tetragonal Hf1 Ni1 Si1 in I-4m2, #119, -0.75% biaxial strain in the (001) plane, indexed on the ordered cell by PBE0 => theoretical widest gap near the Fermi level 1.509 eV, theoretical gap between filled and empty levels 1.509 eV
orthorhombic ordered Hf0.25Zr0.75O2 in Immm, #71, neutral O vacancy (site 3 of 3), 24-atom host supercell by HSE06@PBE => theoretical widest gap near the Fermi level 3.381 eV, theoretical gap between filled and empty levels 1.652 eV